With HSE06, we obtain for (H3O)PF6 (space group P-1) a theoretical energy gap of 9.80 eV. Calculations on Tb5O4(SeO3)2Cl3 (space group C2/m) with r2SCAN yield a hole effective mass along b of 0.69 m_0 and an a-axis hole mass m_h,a of 18 m_0. Calculations on KAgSc2Br8 (space group P2/m) with r²SCAN+rVV10 yield an effective electron mass in the b direction of 0.78 m_0. Calculations on Cs3ClF6 (space group Immm) with HSE06 yield a theoretical energy gap of 4.23 eV. Calculations on Ce2AtBr5 (space group Pm) with r²SCAN+U yield a mean atomic volume of 35.2 Å³ per atom. With r2SCAN, we obtain for La2YSbO7 (space group Imma) a Bader partial charge averaged over La sites of 2.17 e, a Bader partial charge averaged over Y sites of 2.25 e, a Bader partial charge averaged over Sb sites of 3.05 e and a Bader partial charge averaged over O sites of -1.38 e. With r2SCAN, we obtain for Y3Co6Ga2 (space group Im-3m) a mean atoms-in-molecules (AIM) basin volume for Y of 16.2 Å³, a mean atoms-in-molecules (AIM) basin volume for Co of 14.8 Å³ and a mean atoms-in-molecules (AIM) basin volume for Ga of 18.1 Å³. Calculations on Cu2InSeS2 (space group Cc) with r2SCAN yield a single-crystal elastic constant C11 of 114 GPa, a single-crystal elastic constant C12 of 56.6 GPa, a single-crystal elastic constant C13 of 52.6 GPa, a single-crystal elastic constant C22 of 114 GPa, a single-crystal elastic constant C23 of 50.6 GPa and a single-crystal elastic constant C33 of 119 GPa.